Simulation summary

| compound | space group | system | method | remark | result |
|---|---|---|---|---|---|
| Pt₃TeS₃Se₂ | P3m1 | - | MVS | - | mean density of states in a window of roughly ±0.2 eV centred on EF 0.081 states/eV per atom |
| Zn₄RuY | F-43m | - | HSE06 hybrid DFT | - | mean density of states in a window of roughly ±0.2 eV centred on EF 0.351 states/eV per atom; Hill shear modulus 65.13 GPa; Young's modulus (Voigt–Reuss–Hill average) 164.2 GPa; single-crystal elastic constant C11 198.8 GPa; single-crystal elastic constant C12 72.26 GPa; single-crystal elastic constant C44 66.41 GPa |
| VS₂ | P4₂/mnm | +2.25% shear strain between [001] and [110] | rSCAN | - | mean density of states in a window of roughly ±0.2 eV centred on EF 0.831 states/eV per atom |
| Ti4MoCo | Cmmm | - | r2SCAN meta-GGA | - | mean density of states in a window of roughly ±0.2 eV centred on EF 1.335 states/eV per atom; Hill shear modulus 53.63 GPa; Young's modulus (Voigt–Reuss–Hill average) 143.6 GPa; polycrystalline Poisson's ratio ν (Hill average) 0.339; polycrystalline P-wave velocity 5.896 km s⁻¹; transverse acoustic velocity vT in polycrystalline form 2.913 km s⁻¹ |
| TiPt2Al5 | I4/mmm | +2.4% uniaxial strain along [100] | DFT-LDA | - | mean density of states in a window of roughly ±0.2 eV centred on EF 0.313 states/eV per atom |
| CsCl-type InPd | - | +1.5% biaxial strain in the (111) plane | r2SCAN meta-GGA | - | mean density of states in a window of roughly ±0.2 eV centred on EF 0.325 states/eV per atom; mean magnitude of the group velocity on the Fermi surface 10.81 10⁵ m/s; avg. in-plane stress (+ = tension) 2.963 GPa |
| InPtU | P-62m | +4.5% biaxial strain in the (10-10) plane, other dimensions held | r2SCAN meta-GGA | - | mean density of states in a window of roughly ±0.2 eV centred on EF 1.030 states/eV per atom; near-EF spin polarization 45.56 %; maximum spin magnetic moment on a single atom 2.516 Bohr magnetons |
| MoTi₄HfSi₄ | P4/m | - | TPSS | - | mean density of states in a window of roughly ±0.2 eV centred on EF 0.468 states/eV per atom |
| In₂Ir | Fm-3m | on the lattice of IrPb2 | DFT (PBEsol) | - | mean density of states in a window of roughly ±0.2 eV centred on EF 0.537 states/eV per atom; mean magnitude of the group velocity on the Fermi surface 7.614 10⁵ m/s; Hill shear modulus 29.83 GPa; Young's modulus (Voigt–Reuss–Hill average) 76.97 GPa; single-crystal elastic constant C11 98.35 GPa; single-crystal elastic constant C12 42.47 GPa |
| ordered Ta₁.₅Nb₁.₅W | Imm2 | at 4 GPa | SCAN | - | mean density of states in a window of roughly ±0.2 eV centred on EF 1.022 states/eV per atom |
| RhPt₄ | I4/m | - | DFT (PBEsol) | - | mean density of states in a window of roughly ±0.2 eV centred on EF 1.840 states/eV per atom |
| Hf2Cu6C | Fm-3m | - | HSE06 hybrid DFT | - | mean density of states in a window of roughly ±0.2 eV centred on EF 0.419 states/eV per atom |
| Pt₃W | Pm-3n | - | TASK | - | mean density of states in a window of roughly ±0.2 eV centred on EF 0.297 states/eV per atom |
| HfCuF₆ | R-3 | - | r2SCAN meta-GGA | doubtful | mean density of states in a window of roughly ±0.2 eV centred on EF 0.537 states/eV per atom; near-EF spin polarization -100 %; maximum spin magnetic moment on a single atom 0.819 Bohr magnetons |
| AuIr₂Zr | P4/mmm | -2% uniaxial strain along [001] | vdW-DF | - | mean density of states in a window of roughly ±0.2 eV centred on EF 0.747 states/eV per atom; mean magnitude of the group velocity on the Fermi surface 3.512 10⁵ m/s |
| Rh₂CoSe₄ | C2/m | - | BEEF-vdW | - | mean density of states in a window of roughly ±0.2 eV centred on EF 0.656 states/eV per atom; near-EF spin polarization -17.64 %; maximum spin magnetic moment on a single atom 0.684 Bohr magnetons |
| In3GaNAs3 | R3m | at 8 GPa | DFT-LDA | - | mean density of states in a window of roughly ±0.2 eV centred on EF 0.129 states/eV per atom |
| rock-salt ZrN | Fm-3m | - | MS2 | - | mean density of states in a window of roughly ±0.2 eV centred on EF 0.325 states/eV per atom; mean magnitude of the group velocity on the Fermi surface 10.40 10⁵ m/s |
| VSi | P2₁3 | - | DFT-LDA | - | mean density of states in a window of roughly ±0.2 eV centred on EF 0.490 states/eV per atom |
| In₇Pt | Fm-3m | - | DFT (PBEsol) | - | mean density of states in a window of roughly ±0.2 eV centred on EF 0.501 states/eV per atom |
| Li₂IrCd | I4/mmm | - | r2SCAN meta-GGA | doubtful | mean density of states in a window of roughly ±0.2 eV centred on EF 0.357 states/eV per atom; mean magnitude of the group velocity on the Fermi surface 6.074 10⁵ m/s |
| Be₃HgS₃Te | R3m | - | DFT-LDA | - | mean density of states in a window of roughly ±0.2 eV centred on EF 0.225 states/eV per atom |
| Cu₃Pt | Pmm2 | -3% uniaxial strain along [010] | DFT (PBEsol) | - | mean density of states in a window of roughly ±0.2 eV centred on EF 0.325 states/eV per atom; mean magnitude of the group velocity on the Fermi surface 6.203 10⁵ m/s; strain energy per atom 8.871 meV/atom; uniaxial stress σ (positive in tension) -7.291 GPa |
| ZrPt3Ge2Si2 | Pm | - | DFT-LDA | - | mean density of states in a window of roughly ±0.2 eV centred on EF 0.403 states/eV per atom |